Calculated properties

PBEsol gives SnWNiBaO₆ (F4̄3m) (remark: doubtful) a hole effective mass (harmonic mean over directions) of 0.735 m_0.
LDA predicts that tetragonal thallium indium telluride (I4/mcm) has a hole effective mass (harmonic mean over directions) of 0.428 m_0.
r2SCAN gives In₄YN₅ (R3̄m) (remark: doubtful) a hole effective mass (harmonic mean over directions) of 0.438 m_0.
PBE gives Al₄In₃P₅As₂ (Cm) ([001], [010] shear strain component = +3.6%) (remark: doubtful) a hole effective mass (harmonic mean over directions) of 0.258 m_0.
optB86b-vdW predicts that AlB₂N₃ (Cm) (remark: doubtful) has a hole effective mass (harmonic mean over directions) of 1.087 m_0.
PBEsol predicts that CdSbGaS₄ (I4̄) has a hole effective mass (harmonic mean over directions) of 0.805 m_0.
PBEsol+U predicts that ScBi2FeO6 (R3) has a hole effective mass (harmonic mean over directions) of 1.573 m_0 and a largest on-site spin moment of 4.182 Bohr magnetons.
PBEsol predicts that cubic rubidium triiodoplumbate (Pm3̄m) has a hole effective mass (harmonic mean over directions) of 0.114 m_0, a G_VRH of 6.93 GPa, a Young's modulus (Voigt–Reuss–Hill average) of 18.34 GPa, an elastic stiffness coefficient c11 of 43.46 GPa and an elastic stiffness coefficient c12 of 4.19 GPa.